r2SCAN+rVV10 predicts that wurtzite-derived Zn2SbN3 [Cmc21] has a magnetic moment of 0.0 μB/atom.